Simulation summary

Task: estimate the r²SCAN + SOC result for K2LaNpO6 (potassium lanthanum neptunium oxide) (#225).
Answer: magnitude of the valence-band spin splitting 0.00 meV, valence-band spin-splitting coefficient α 0.00 eV Å, conduction-electron spin splitting 0.00 meV and spin-splitting strength α in the conduction band 0.00 eV Å

Q: What does r²SCAN + SOC give for C8H15ClN4O3 (#2)?
A: The magnitude of the valence-band spin splitting is 0.00 meV, the valence-band spin-splitting coefficient α is 0.00 eV Å, the conduction-electron spin splitting is 0.00 meV and the spin-splitting strength α in the conduction band is 0.00 eV Å.

Q: What does r²SCAN + SOC give for Na2AgPaBr8 (sodium silver protactinium bromide) (#10)?
A: The magnitude of the valence-band spin splitting is 0.00 meV, the valence-band spin-splitting coefficient α is 0.00 eV Å, the conduction-electron spin splitting is 0.00 meV and the spin-splitting strength α in the conduction band is 0.00 eV Å.

Task: estimate the r²SCAN + SOC result for Ga2TeS2 (#9).
Answer: magnitude of the valence-band spin splitting 8 meV, valence-band spin-splitting coefficient α 0.28 eV Å, conduction-electron spin splitting 10 meV and spin-splitting strength α in the conduction band 0.38 eV Å

Q: What does r²SCAN + SOC give for ordered Zr0.5Ti0.5IrBi (#6)?
A: The magnitude of the valence-band spin splitting is 0.00 meV and the conduction-electron spin splitting is 0.00 meV.

Task: estimate the r²SCAN + SOC result for PbBiO2I (I4mm).
Answer: magnitude of the valence-band spin splitting 23 meV, conduction-electron spin splitting 410 meV and spin-splitting strength α in the conduction band 2.0 eV Å

Q: What does r²SCAN + SOC give for BiBO3 (bismuth orthoborate) (#33)?
A: The magnitude of the valence-band spin splitting is 11 meV, the conduction-electron spin splitting is 600 meV and the spin-splitting strength α in the conduction band is 1.8 eV Å.

Q: What does r²SCAN + SOC give for Tl6TaVS8 (P-43m)?
A: The magnitude of the valence-band spin splitting is 0.00 meV, the valence-band spin-splitting coefficient α is 0.06 eV Å and the conduction-electron spin splitting is 0.00 meV.

Task: estimate the r²SCAN + SOC result for Rb2Ba(SeO3)2 (#166).
Answer: magnitude of the valence-band spin splitting 0.00 meV, valence-band spin-splitting coefficient α 0.00 eV Å, conduction-electron spin splitting 0.00 meV and spin-splitting strength α in the conduction band 0.00 eV Å

Task: estimate the r²SCAN + SOC result for Na2BaCeSe4 (sodium barium cerium selenide) (#10).
Answer: magnitude of the valence-band spin splitting 0.00 meV, valence-band spin-splitting coefficient α 0.00 eV Å, conduction-electron spin splitting 0.00 meV and spin-splitting strength α in the conduction band 0.00 eV Å

Q: What does r²SCAN + SOC give for Ba4PHS2 (Imma)?
A: The magnitude of the valence-band spin splitting is 0.00 meV, the valence-band spin-splitting coefficient α is 0.00 eV Å, the conduction-electron spin splitting is 0.00 meV and the spin-splitting strength α in the conduction band is 0.00 eV Å.

Task: estimate the r²SCAN + SOC result for YTaO4 (yttrium tantalate) (#14).
Answer: magnitude of the valence-band spin splitting 0.00 meV, valence-band spin-splitting coefficient α 0.00 eV Å, conduction-electron spin splitting 0.00 meV and spin-splitting strength α in the conduction band 0.00 eV Å

Task: estimate the r²SCAN + SOC result for Tl2HgCl2F2 (#139).
Answer: magnitude of the valence-band spin splitting 0.00 meV, valence-band spin-splitting coefficient α 0.00 eV Å, conduction-electron spin splitting 0.00 meV and spin-splitting strength α in the conduction band 0.00 eV Å

Q: What does r²SCAN + SOC give for C10H16O2 (#4)?
A: The magnitude of the valence-band spin splitting is 1 meV and the conduction-electron spin splitting is 0.00 meV.

Q: What does r²SCAN + SOC give for Na5AuP2 (sodium gold phosphide) (#194)?
A: The magnitude of the valence-band spin splitting is 0.00 meV, the valence-band spin-splitting coefficient α is 0.00 eV Å, the conduction-electron spin splitting is 0.00 meV and the spin-splitting strength α in the conduction band is 0.00 eV Å.

Task: estimate the r²SCAN + SOC result for C6H4N2O7U (#19).
Answer: magnitude of the valence-band spin splitting 5 meV, valence-band spin-splitting coefficient α 0.10 eV Å and conduction-electron spin splitting 0.00 meV

Task: estimate the r²SCAN + SOC result for Na2TiS3 (sodium titanium sulfide) (#12).
Answer: magnitude of the valence-band spin splitting 0.00 meV, valence-band spin-splitting coefficient α 0.00 eV Å, conduction-electron spin splitting 0.00 meV and spin-splitting strength α in the conduction band 0.00 eV Å

Q: What does r²SCAN + SOC give for K2TcN3 (potassium technetium nitride) (#63)?
A: The magnitude of the valence-band spin splitting is 0.00 meV, the valence-band spin-splitting coefficient α is 0.00 eV Å, the conduction-electron spin splitting is 0.00 meV and the spin-splitting strength α in the conduction band is 0.00 eV Å.

Task: estimate the r²SCAN + SOC result for Fr2Sb3 (francium antimonide) (#69).
Answer: magnitude of the valence-band spin splitting 0.00 meV, valence-band spin-splitting coefficient α 0.00 eV Å, conduction-electron spin splitting 0.00 meV and spin-splitting strength α in the conduction band 0.00 eV Å

Task: estimate the r²SCAN + SOC result for rhombohedral Sb2Te3 (R-3m).
Answer: magnitude of the valence-band spin splitting 0.00 meV, valence-band spin-splitting coefficient α 0.00 eV Å, conduction-electron spin splitting 0.00 meV and spin-splitting strength α in the conduction band 0.00 eV Å

Task: estimate the r²SCAN + SOC result for K3Ag3ZnF8 (potassium silver zinc fluoride) (#166).
Answer: magnitude of the valence-band spin splitting 0.00 meV, valence-band spin-splitting coefficient α 0.00 eV Å, conduction-electron spin splitting 0.00 meV and spin-splitting strength α in the conduction band 0.00 eV Å

Task: estimate the r²SCAN + SOC result for NaTlSnBr6 (sodium thallium tin bromide) (#163).
Answer: magnitude of the valence-band spin splitting 0.00 meV, valence-band spin-splitting coefficient α 0.00 eV Å, conduction-electron spin splitting 0.00 meV and spin-splitting strength α in the conduction band 0.00 eV Å

Task: estimate the r²SCAN + SOC result for K2CaZn2Se4 (C2/m).
Answer: magnitude of the valence-band spin splitting 0.00 meV, valence-band spin-splitting coefficient α 0.00 eV Å, conduction-electron spin splitting 0.00 meV and spin-splitting strength α in the conduction band 0.00 eV Å

Q: What does r²SCAN + SOC give for ZnF2 (zinc fluoride) (#60)?
A: The magnitude of the valence-band spin splitting is 0.00 meV, the valence-band spin-splitting coefficient α is 0.00 eV Å, the conduction-electron spin splitting is 0.00 meV and the spin-splitting strength α in the conduction band is 0.00 eV Å.

Task: estimate the r²SCAN + SOC result for C18H30N4S2 (#2).
Answer: magnitude of the valence-band spin splitting 0.00 meV, valence-band spin-splitting coefficient α 0.00 eV Å, conduction-electron spin splitting 0.00 meV and spin-splitting strength α in the conduction band 0.00 eV Å

Task: estimate the r²SCAN + SOC result for Rb2TiMoN4 (rubidium titanium molybdenum nitride) (#82).
Answer: magnitude of the valence-band spin splitting 0.00 meV and conduction-electron spin splitting 0.00 meV

Task: estimate the r²SCAN + SOC result for C13H11BF2N2O (#2).
Answer: magnitude of the valence-band spin splitting 0.00 meV, valence-band spin-splitting coefficient α 0.00 eV Å, conduction-electron spin splitting 0.00 meV and spin-splitting strength α in the conduction band 0.00 eV Å

Q: What does r²SCAN + SOC give for Li2LaAlO4 (lithium lanthanum aluminum oxide) (#121)?
A: The magnitude of the valence-band spin splitting is 0.00 meV and the conduction-electron spin splitting is 0.00 meV.

Q: What does r²SCAN + SOC give for La2OS2 (#36)?
A: The magnitude of the valence-band spin splitting is 37 meV and the conduction-electron spin splitting is 0.00 meV.

Q: What does r²SCAN + SOC give for Sr3Ce2ThN6 (strontium cerium thorium nitride) (#12)?
A: The magnitude of the valence-band spin splitting is 0.00 meV, the valence-band spin-splitting coefficient α is 0.00 eV Å, the conduction-electron spin splitting is 0.00 meV and the spin-splitting strength α in the conduction band is 0.00 eV Å.

Task: estimate the r²SCAN + SOC result for MgZrMo3O12 (zirconium magnesium molybdate) (#33).
Answer: magnitude of the valence-band spin splitting 0.00 meV and conduction-electron spin splitting 0.00 meV

Task: estimate the r²SCAN + SOC result for C14H10N2O (#2).
Answer: magnitude of the valence-band spin splitting 0.00 meV, valence-band spin-splitting coefficient α 0.00 eV Å, conduction-electron spin splitting 0.00 meV and spin-splitting strength α in the conduction band 0.00 eV Å